Relaxed structures from a DFT study of Si on As's site at the Al core of the 30° Shockley partial in AlAs (F-43m)

They can include metastable forms and reference structures, such as a clean host or a free molecule. Learned potentials proposed many of the starting structures, and made any amorphous part.

The defect in the dipole's cell (Al288As287Si, charge +3), relaxed in r2SCAN:
576
Lattice="21.4726 -19.6914 0.9582 20.3661 19.6914 -0.876 0 0 16.0645" pbc="T T T"
As 12.511 9.411 -0.371
Al 14.842 10.237 -0.27
Al 28.766 10.24 -0.302
As 14.859 12.714 -0.275
As 17.217 6.145 -0.198
Al 19.538 6.957 -0.159
Al 26.484 6.969 -0.194
As 19.51 9.415 -0.192
As 26.461 9.416 -0.221
Al 21.829 10.229 -0.18
As 21.83 12.687 -0.164
Al 17.196 13.522 -0.194
Al 24.144 13.502 -0.186
As 21.944 2.859 -0.058
Al 17.287 3.69 -0.121
Al 24.242 3.686 -0.068
As 24.184 6.138 -0.146
As 17.246 15.993 -0.14
As 24.165 15.959 -0.123
Al 19.59 16.814 -0.092
As 12.998 -0.458 0.129
As 19.774 -0.41 0.073
As 26.731 -0.426 0.124
Al 15.244 0.419 0.05
Al 22.08 0.406 0.076
Al 28.986 0.47 0.12
As 17.595 -3.68 0.205
As 24.583 -3.694 0.227
Al 19.906 -2.865 0.181
Al 13.017 -2.919 0.279
Al 26.901 -2.887 0.275
As 29.332 -6.97 0.4
As 31.678 -3.63 0.412
Al 10.743 -6.3 0.46
Al 31.659 -6.133 0.491
As 10.779 -3.892 0.464
As 8.402 -7.014 0.591
Al 6.1 -2.902 0.698
Al 34.04 -2.882 0.719
As 6.144 -0.431 0.835
As 34.28 -0.391 0.945
Al 3.905 0.443 0.929
As 41.202 -0.408 0.996
Al 38.894 0.433 1.011
As 4.236 2.884 1.185
Al 6.599 3.681 1.262
Al 34.594 3.809 1.416
As 6.652 6.142 1.37
As 34.593 6.235 1.488
Al 32.247 0.667 1.597
Al 8.999 6.921 1.557
Al 11.343 10.242 1.616
As 9.594 -0.613 1.748
As 11.442 2.818 1.665
As 32.276 3.048 1.697
As 13.707 6.137 1.715
Al 29.944 7.029 1.706
As 29.94 9.464 1.697
Al 13.765 3.678 1.792
As 27.656 6.168 1.814
Al 16.035 6.959 1.792
As 16.016 9.424 1.751
As 22.99 9.41 1.828
Al 18.343 10.236 1.808
Al 25.301 10.227 1.796
As 18.354 12.701 1.817
As 25.295 12.68 1.809
Al 20.681 13.515 1.847
As 18.463 2.865 1.912
Al 20.776 3.683 1.938
Al 27.682 3.723 1.893
As 20.707 6.138 1.86
Al 23.019 6.956 1.86
As 20.727 15.978 1.909
Al 23.052 16.807 1.906
As 25.41 2.861 1.952
Al 21.08 -15.979 2.129
As 16.317 -0.41 2.114
As 23.264 -0.421 2.099
Al 11.786 0.404 2.055
Al 18.621 0.414 2.081
Al 25.555 0.411 2.109
As 18.749 -16.808 2.151
As 21.142 -13.52 2.225
Al 23.47 -12.705 2.242
As 21.084 -3.686 2.198
Al 16.442 -2.865 2.216
Al 23.397 -2.877 2.216
As 30.197 -0.412 2.168
Al 16.547 -12.662 2.281
As 16.535 -10.216 2.319
As 23.491 -10.243 2.28
Al 18.853 -9.406 2.277
Al 25.82 -9.437 2.33
As 18.825 -6.953 2.267
As 25.813 -6.97 2.311
Al 14.183 -6.154 2.346
Al 21.141 -6.143 2.258
As 14.143 -3.699 2.307
As 28.109 -3.691 2.313
Al 28.141 -6.166 2.387
Al 9.562 -3.012 2.389
Al 30.439 -2.891 2.374
As 30.492 -10.289 2.476
Al 11.894 -9.432 2.461
As 11.881 -6.992 2.492
As 32.832 -6.962 2.526
Al 7.239 -6.207 2.612
Al 35.172 -6.168 2.688
As 7.252 -3.757 2.658
As 35.217 -3.686 2.739
Al 7.494 0.414 2.723
Al 37.577 -2.885 2.839
As 2.813 -0.419 2.935
As 37.747 -0.415 3.019
Al 0.521 0.426 2.965
Al 35.494 0.491 3.009
As 7.819 2.821 3.256
As 35.677 2.918 3.394
Al 33.443 7.019 3.528
Al 10.189 3.585 3.606
As 10.181 6.069 3.594
As 12.51 9.409 3.646
Al 31.087 3.808 3.735
As 31.124 6.231 3.693
Al 12.51 6.93 3.7
Al 14.842 10.229 3.748
Al 28.777 10.249 3.721
As 14.862 12.703 3.749
As 14.947 2.858 3.841
As 17.21 6.139 3.816
Al 26.491 6.975 3.828
As 19.509 9.417 3.821
As 26.469 9.424 3.798
Al 21.829 10.234 3.834
As 21.838 12.696 3.848
Al 17.198 13.511 3.827
Al 24.156 13.515 3.828
As 28.85 2.894 3.907
Al 17.276 3.68 3.898
As 24.191 6.141 3.872
Al 19.533 6.957 3.856
As 17.249 15.979 3.888
As 24.208 15.979 3.888
Al 19.587 16.805 3.929
As 21.954 2.861 3.96
Al 24.251 3.689 3.954
As 22.216 -16.809 4.13
As 19.812 -0.413 4.087
As 26.739 -0.428 4.139
Al 15.089 0.411 4.086
Al 22.109 0.409 4.097
Al 28.999 0.461 4.145
Al 17.636 -15.957 4.18
Al 24.553 -15.983 4.154
Al 19.998 -12.688 4.242
As 17.612 -3.689 4.22
As 24.584 -3.694 4.243
Al 19.918 -2.868 4.198
As 12.751 -0.426 4.191
As 17.675 -13.504 4.275
As 24.624 -13.525 4.253
Al 26.959 -12.718 4.326
As 20.005 -10.231 4.281
Al 15.38 -9.413 4.341
Al 22.328 -9.42 4.284
As 15.356 -6.965 4.337
As 22.309 -6.961 4.273
Al 24.633 -6.157 4.306
Al 17.666 -6.143 4.278
Al 12.958 -2.878 4.299
Al 26.904 -2.889 4.295
As 26.99 -10.251 4.351
As 13.07 -10.241 4.434
As 29.334 -6.968 4.418
As 31.683 -3.632 4.433
Al 29.325 -9.449 4.461
Al 10.687 -6.139 4.484
Al 31.663 -6.134 4.51
As 10.644 -3.652 4.494
As 8.395 -6.993 4.611
Al 6.168 -2.899 4.707
Al 34.048 -2.897 4.752
As 6.421 -0.433 4.799
Al 4.079 0.414 4.911
As 34.292 -0.409 4.984
As 41.195 -0.42 5.029
Al 38.915 0.435 5.059
As 4.262 2.869 5.188
Al 6.614 3.671 5.259
As 6.661 6.135 5.373
Al 34.606 3.802 5.451
As 34.597 6.23 5.517
Al 9.003 6.922 5.566
Al 11.343 10.244 5.633
Al 32.275 0.659 5.671
As 11.398 2.787 5.706
As 32.289 3.038 5.727
As 13.695 6.117 5.734
Al 29.96 6.996 5.731
As 29.946 9.439 5.711
Al 13.742 3.652 5.818
As 27.663 6.159 5.833
Al 16.028 6.944 5.808
As 16.014 9.409 5.767
As 22.985 9.411 5.842
Al 18.342 10.228 5.824
Al 25.296 10.226 5.811
As 18.358 12.692 5.835
As 25.287 12.677 5.828
As 18.465 2.866 5.924
Al 27.699 3.714 5.922
As 20.706 6.14 5.873
Al 23.017 6.957 5.874
Al 20.683 13.512 5.861
As 20.734 15.974 5.922
Al 23.058 16.81 5.91
As 25.422 2.858 5.973
Al 20.776 3.685 5.95
Al 21.077 -15.973 6.148
As 16.333 -0.417 6.066
As 23.282 -0.418 6.127
Al 18.629 0.414 6.064
Al 25.583 0.408 6.142
As 18.749 -16.803 6.172
As 21.141 -13.516 6.242
As 21.086 -3.685 6.219
Al 16.441 -2.871 6.215
Al 23.4 -2.875 6.235
As 30.21 -0.418 6.183
Al 16.549 -12.662 6.303
Al 23.468 -12.697 6.26
As 16.536 -10.216 6.342
As 23.491 -10.238 6.295
Al 18.854 -9.406 6.296
Al 25.82 -9.434 6.349
As 18.825 -6.952 6.289
As 25.814 -6.968 6.328
Al 14.186 -6.162 6.345
Al 21.143 -6.142 6.277
As 14.143 -3.708 6.283
As 28.115 -3.691 6.332
Al 11.66 0.39 6.272
Al 11.893 -9.442 6.443
As 11.882 -7.002 6.436
Al 28.143 -6.164 6.405
Al 30.448 -2.893 6.402
As 30.494 -10.289 6.49
As 32.833 -6.961 6.546
Al 7.231 -6.214 6.638
Al 9.534 -3.008 6.626
Al 35.175 -6.174 6.71
As 7.227 -3.769 6.71
As 35.225 -3.695 6.766
Al 37.581 -2.886 6.862
As 2.856 -0.414 6.887
Al 0.563 0.427 6.945
Al 7.362 0.437 6.944
As 37.75 -0.415 7.047
Al 35.491 0.492 7.058
As 9.538 -0.604 7.247
As 7.779 2.855 7.292
As 35.681 2.919 7.431
Al 10.165 3.602 7.635
As 10.172 6.08 7.612
Al 33.437 7.036 7.55
As 31.138 6.191 7.725
Al 12.506 6.93 7.716
As 12.51 9.407 7.66
Al 28.767 10.235 7.726
Al 31.131 3.749 7.806
As 17.215 6.145 7.833
Al 26.485 6.966 7.841
As 19.507 9.416 7.839
As 26.461 9.414 7.811
Al 14.845 10.222 7.763
As 14.869 12.691 7.763
Al 17.202 13.509 7.843
Al 24.142 13.504 7.846
As 14.969 2.86 7.854
As 28.871 2.887 7.935
Al 17.286 3.691 7.91
As 24.184 6.137 7.885
Al 19.536 6.958 7.872
Al 21.826 10.23 7.852
As 21.827 12.688 7.867
As 17.261 15.976 7.905
As 24.163 15.961 7.909
Al 19.602 16.808 7.945
As 21.947 2.859 7.974
Al 24.246 3.685 7.967
As 22.23 -16.808 8.138
As 19.777 -0.41 8.104
Al 15.241 0.418 8.082
Al 22.085 0.406 8.107
Al 17.638 -15.958 8.205
Al 24.566 -15.984 8.159
As 17.595 -3.681 8.237
Al 19.906 -2.865 8.213
As 12.995 -0.459 8.16
As 26.792 -0.42 8.168
Al 29.077 0.46 8.198
As 17.68 -13.505 8.295
As 24.629 -13.525 8.26
Al 20.001 -12.687 8.261
Al 26.967 -12.726 8.336
As 20.009 -10.231 8.298
Al 22.33 -9.419 8.302
As 22.313 -6.96 8.29
Al 24.635 -6.153 8.322
Al 17.655 -6.137 8.295
As 24.589 -3.691 8.258
Al 13.015 -2.92 8.31
Al 26.908 -2.883 8.311
As 26.993 -10.257 8.365
Al 15.371 -9.405 8.359
As 15.341 -6.954 8.356
As 29.336 -6.968 8.434
As 13.051 -10.212 8.451
Al 29.327 -9.451 8.477
Al 10.741 -6.301 8.49
Al 31.663 -6.124 8.529
As 10.777 -3.892 8.495
As 31.691 -3.622 8.461
As 8.401 -7.017 8.62
Al 6.098 -2.9 8.729
Al 34.069 -2.882 8.781
As 6.142 -0.429 8.866
As 34.314 -0.409 9.004
As 41.259 -0.418 9.033
Al 3.903 0.444 8.96
Al 38.969 0.428 9.065
As 4.234 2.885 9.215
Al 6.597 3.68 9.293
As 6.651 6.14 9.401
Al 34.593 3.804 9.488
As 34.6 6.234 9.527
Al 8.998 6.918 9.589
Al 11.341 10.237 9.647
As 11.441 2.817 9.697
As 13.706 6.135 9.747
Al 29.949 7.02 9.725
As 29.941 9.457 9.72
As 9.591 -0.612 9.779
As 32.32 2.952 9.805
Al 13.764 3.676 9.824
As 27.66 6.16 9.844
Al 16.035 6.955 9.826
As 16.016 9.418 9.788
Al 18.343 10.232 9.843
Al 25.299 10.228 9.825
As 25.293 12.681 9.839
As 18.461 2.866 9.943
Al 27.696 3.712 9.934
As 20.705 6.139 9.891
Al 23.017 6.957 9.89
As 22.988 9.411 9.859
As 18.356 12.695 9.856
Al 20.681 13.512 9.883
As 20.73 15.974 9.949
Al 23.054 16.806 9.942
As 25.417 2.86 9.983
Al 20.774 3.684 9.967
As 16.316 -0.41 10.145
As 23.274 -0.42 10.126
Al 11.784 0.403 10.086
Al 18.619 0.415 10.11
Al 25.571 0.408 10.133
As 18.769 -16.807 10.186
Al 21.091 -15.976 10.162
As 21.085 -3.685 10.229
Al 16.442 -2.865 10.247
Al 23.399 -2.876 10.246
As 30.285 -0.401 10.248
As 21.148 -13.518 10.258
Al 16.551 -12.661 10.318
Al 23.475 -12.704 10.274
As 23.492 -10.242 10.311
Al 18.854 -9.405 10.309
As 18.826 -6.952 10.299
As 25.812 -6.97 10.343
Al 21.143 -6.141 10.289
As 14.142 -3.699 10.338
As 28.108 -3.691 10.344
Al 32.528 0.568 10.323
As 16.537 -10.215 10.352
Al 25.82 -9.436 10.362
Al 14.183 -6.154 10.377
Al 28.14 -6.165 10.418
Al 9.56 -3.012 10.42
Al 30.433 -2.879 10.424
As 30.49 -10.294 10.509
Al 11.893 -9.432 10.49
As 11.88 -6.991 10.522
As 32.831 -6.972 10.559
Al 7.237 -6.205 10.639
Al 35.175 -6.188 10.721
As 7.25 -3.756 10.688
As 35.227 -3.726 10.779
Al 7.492 0.413 10.756
Al 37.577 -2.899 10.876
As 2.827 -0.422 10.975
Al 0.539 0.424 11.012
Al 35.596 0.478 11.018
As 37.829 -0.437 11.052
As 7.817 2.821 11.288
As 35.726 2.92 11.431
Al 10.188 3.584 11.638
As 10.18 6.067 11.627
Al 33.439 7.03 11.555
As 31.116 6.256 11.723
Al 12.509 6.928 11.733
As 12.51 9.406 11.679
Al 28.774 10.255 11.74
Al 31.104 3.836 11.755
As 26.468 9.425 11.825
Al 14.842 10.226 11.785
As 14.862 12.697 11.787
As 14.946 2.858 11.873
As 28.867 2.888 11.941
Al 17.275 3.68 11.93
As 17.21 6.138 11.851
As 24.189 6.142 11.9
Al 19.533 6.955 11.889
Al 26.489 6.976 11.851
As 19.509 9.416 11.856
Al 21.83 10.233 11.868
As 21.839 12.694 11.883
Al 17.196 13.508 11.864
Al 24.157 13.514 11.861
As 17.248 15.974 11.929
As 24.21 15.978 11.924
As 21.95 2.862 11.988
Al 24.248 3.689 11.978
Al 19.585 16.803 11.966
As 19.809 -0.413 12.115
Al 15.089 0.411 12.118
Al 22.105 0.41 12.119
As 22.222 -16.809 12.166
Al 24.557 -15.985 12.189
Al 17.662 -15.943 12.216
Al 19.918 -2.868 12.229
As 12.75 -0.425 12.223
As 26.732 -0.427 12.172
Al 29.001 0.44 12.17
As 17.689 -13.493 12.31
As 24.624 -13.526 12.286
Al 20.008 -12.68 12.276
As 20.009 -10.225 12.314
Al 22.331 -9.417 12.317
As 22.31 -6.959 12.305
Al 24.633 -6.156 12.338
Al 17.666 -6.141 12.31
As 17.612 -3.687 12.252
As 24.581 -3.694 12.274
Al 12.958 -2.877 12.33
Al 26.9 -2.887 12.323
Al 26.958 -12.721 12.358
As 26.986 -10.256 12.383
Al 15.381 -9.409 12.372
As 15.356 -6.961 12.368
As 29.321 -6.981 12.449
As 13.07 -10.232 12.464
Al 29.319 -9.458 12.493
Al 31.647 -6.152 12.54
Al 10.686 -6.137 12.514
As 10.643 -3.65 12.525
As 31.656 -3.67 12.461
As 8.394 -6.989 12.637
Al 6.17 -2.9 12.741
Al 33.996 -2.851 12.726
As 6.424 -0.434 12.836
Si 34.139 -0.388 12.778
Al 4.082 0.412 12.952
As 41.204 -0.423 13.074
Al 38.924 0.43 13.104
As 4.263 2.868 13.225
Al 6.614 3.67 13.293
As 6.661 6.134 13.406
Al 34.603 3.813 13.464
As 34.597 6.242 13.54
Al 32.228 0.712 13.612
Al 9.003 6.921 13.599
As 11.399 2.788 13.738
Al 29.941 7.032 13.743
As 29.939 9.467 13.737
Al 11.343 10.243 13.664
As 32.273 3.091 13.767
As 13.695 6.118 13.768
Al 16.028 6.946 13.844
As 16.014 9.411 13.804
Al 25.298 10.225 13.841
Al 13.742 3.652 13.851
Al 27.687 3.719 13.93
As 20.707 6.139 13.906
As 27.655 6.165 13.858
Al 23.018 6.956 13.904
As 22.988 9.41 13.875
Al 18.342 10.229 13.859
As 18.357 12.693 13.871
As 25.29 12.676 13.86
Al 20.683 13.511 13.896
Al 23.058 16.809 13.945
As 18.465 2.866 13.956
As 25.411 2.862 13.998
Al 20.776 3.684 13.981
As 20.734 15.973 13.958
As 16.333 -0.416 14.098
Al 18.629 0.414 14.094
As 18.763 -16.806 14.208
Al 21.085 -15.973 14.185
Al 16.442 -2.869 14.247
As 23.262 -0.42 14.153
As 30.198 -0.401 14.238
Al 25.555 0.412 14.156
As 21.145 -13.515 14.276
Al 16.55 -12.656 14.331
Al 23.47 -12.697 14.293
As 23.491 -10.237 14.328
Al 18.855 -9.404 14.328
As 18.825 -6.95 14.322
Al 21.142 -6.142 14.309
As 14.143 -3.706 14.315
As 21.083 -3.686 14.252
Al 23.397 -2.876 14.265
Al 11.661 0.39 14.305
As 16.537 -10.21 14.373
Al 25.819 -9.434 14.381
As 25.812 -6.968 14.36
Al 14.187 -6.158 14.376
Al 28.139 -6.163 14.435
As 28.109 -3.688 14.361
Al 30.439 -2.88 14.416
As 30.493 -10.291 14.522
Al 11.893 -9.434 14.472
As 11.882 -6.995 14.468
As 32.83 -6.965 14.574
Al 7.233 -6.215 14.67
Al 35.163 -6.148 14.73
As 7.229 -3.771 14.743
Al 9.535 -3.009 14.659
As 35.195 -3.662 14.762
Al 37.551 -2.87 14.88
As 2.851 -0.415 14.927
Al 35.357 0.524 14.937
As 37.652 -0.394 15.044
Al 0.555 0.424 14.989
Al 7.365 0.437 14.978
As 9.54 -0.604 15.282
As 7.78 2.855 15.325
As 35.674 2.92 15.442
As 10.173 6.082 15.645
Al 33.436 7.047 15.571
Al 10.166 3.603 15.668
As 31.115 6.262 15.744
Al 12.507 6.933 15.749
Al 31.077 3.842 15.778
As 14.97 2.86 15.887
As 28.847 2.905 15.954
As 22.231 -16.81 16.177
Al 17.633 -15.958 16.225
Al 24.566 -15.985 16.195
As 17.676 -13.505 16.322
As 24.629 -13.526 16.294
Al 19.998 -12.688 16.292
As 20.007 -10.232 16.33
Al 22.329 -9.421 16.335
As 22.311 -6.962 16.322
Al 17.656 -6.135 16.327
Al 26.966 -12.727 16.369
As 26.992 -10.258 16.397
Al 15.372 -9.4 16.39
As 15.341 -6.95 16.388
Al 24.633 -6.156 16.355
As 13.052 -10.203 16.482
Al 29.325 -9.453 16.508
